Calculated properties

| formula | space group | case | functional | remark | result |
|---|---|---|---|---|---|
| Fr2NbSeI5 | I4mm | at the lattice parameters of Fr2NbSeBr5 | revM06 | - | calculated band gap 2.90 eV |
| ordered Ge0.5Sn0.5S2 | I-4 | - | PET-MAD-S 1.6 (machine-learned potential) | - | volume 26.3 Å³ per atom |
| SnSiC | P-3m1 | - | HSE12s | doubtful | calculated band gap 0.26 eV |
| TiAu2 | I4/mmm | +2.4% uniaxial strain along [100] | GGA-PBEsol | without LO-TO splitting | highest zone-center phonon frequency 227 cm⁻¹ |